Computed values

formula  space group  method  result
MnTeS  P3m1  r2SCAN+rVV10  orbital-resolved DOS at E_F for Mn 3d (eV⁻¹ per Mn atom) 0.26; orbital-resolved DOS at E_F for Te 5s (eV⁻¹ per Te atom) 0.008; orbital-resolved DOS at E_F for Te 5p (eV⁻¹ per Te atom) 0.39; orbital-resolved DOS at E_F for S 3p (eV⁻¹ per S atom) 0.38
TaNb4Ni4P4  I4/m  r2SCAN meta-GGA  orbital-resolved DOS at E_F for Ta 5d (eV⁻¹ per Ta atom) 0.35; orbital-resolved DOS at E_F for Nb 4d (eV⁻¹ per Nb atom) 0.61; orbital-resolved DOS at E_F for Ni 3d (eV⁻¹ per Ni atom) 0.45; orbital-resolved DOS at E_F for P 3p (eV⁻¹ per P atom) 0.094
Mn2Si  P-62m  r2SCAN meta-GGA  orbital-resolved DOS at E_F for Mn 3d (eV⁻¹ per Mn atom) 0.40; orbital-resolved DOS at E_F for Si 3p (eV⁻¹ per Si atom) 0.14
Ag5MnCl8  I-4  r2SCAN+U+rVV10  orbital-resolved DOS at E_F for Ag 4d (eV⁻¹ per Ag atom) 0.67; orbital-resolved DOS at E_F for Mn 3d (eV⁻¹ per Mn atom) 0.016; orbital-resolved DOS at E_F for Cl 3p (eV⁻¹ per Cl atom) 0.49
PdPt3Ge2  Pmc21  r2SCAN meta-GGA  orbital-resolved DOS at E_F for Pd 4d (eV⁻¹ per Pd atom) 0.11; orbital-resolved DOS at E_F for Pt 5d (eV⁻¹ per Pt atom) 0.12; orbital-resolved DOS at E_F for Ge 4s (eV⁻¹ per Ge atom) 0.042; orbital-resolved DOS at E_F for Ge 4p (eV⁻¹ per Ge atom) 0.17
TaNi9Si2  P4/mmm  r2SCAN meta-GGA  orbital-resolved DOS at E_F for Ta 5d (eV⁻¹ per Ta atom) 0.19; orbital-resolved DOS at E_F for Ni 3d (eV⁻¹ per Ni atom) 0.30; orbital-resolved DOS at E_F for Si 3p (eV⁻¹ per Si atom) 0.30
Hf6NiIr5  Immm  r2SCAN meta-GGA  orbital-resolved DOS at E_F for Hf 5d (eV⁻¹ per Hf atom) 0.51; orbital-resolved DOS at E_F for Ni 3d (eV⁻¹ per Ni atom) 0.27; orbital-resolved DOS at E_F for Ir 5d (eV⁻¹ per Ir atom) 0.45
SrPdCu2Si  Imm2  r2SCAN meta-GGA  orbital-resolved DOS at E_F for Sr 4d (eV⁻¹ per Sr atom) 0.58; orbital-resolved DOS at E_F for Pd 4d (eV⁻¹ per Pd atom) 0.31; orbital-resolved DOS at E_F for Cu 3d (eV⁻¹ per Cu atom) 0.12; orbital-resolved DOS at E_F for Si 3p (eV⁻¹ per Si atom) 0.66
Y8Ge5Te  I-4  r2SCAN meta-GGA  orbital-resolved DOS at E_F for Y 4d (eV⁻¹ per Y atom) 0.84; orbital-resolved DOS at E_F for Ge 4s (eV⁻¹ per Ge atom) 0.006; orbital-resolved DOS at E_F for Ge 4p (eV⁻¹ per Ge atom) 0.086; orbital-resolved DOS at E_F for Te 5s (eV⁻¹ per Te atom) 0.007; orbital-resolved DOS at E_F for Te 5p (eV⁻¹ per Te atom) 0.047
Zr4AsP3  R-3m  r2SCAN meta-GGA  orbital-resolved DOS at E_F for Zr 4d (eV⁻¹ per Zr atom) 0.71; orbital-resolved DOS at E_F for As 4s (eV⁻¹ per As atom) 0.009; orbital-resolved DOS at E_F for As 4p (eV⁻¹ per As atom) 0.13; orbital-resolved DOS at E_F for P 3p (eV⁻¹ per P atom) 0.095
La2AgIn7  P4mm  r2SCAN meta-GGA  orbital-resolved DOS at E_F for La 5d (eV⁻¹ per La atom) 0.46; orbital-resolved DOS at E_F for La 4f (eV⁻¹ per La atom) 0.13; orbital-resolved DOS at E_F for Ag 4d (eV⁻¹ per Ag atom) 0.042; orbital-resolved DOS at E_F for In 5s (eV⁻¹ per In atom) 0.055; orbital-resolved DOS at E_F for In 5p (eV⁻¹ per In atom) 0.15
Ni12Al3Ge  P4/mmm  r2SCAN meta-GGA  orbital-resolved DOS at E_F for Ni 3d (eV⁻¹ per Ni atom) 0.66; orbital-resolved DOS at E_F for Al 3p (eV⁻¹ per Al atom) 0.15; orbital-resolved DOS at E_F for Ge 4s (eV⁻¹ per Ge atom) 0.037; orbital-resolved DOS at E_F for Ge 4p (eV⁻¹ per Ge atom) 0.19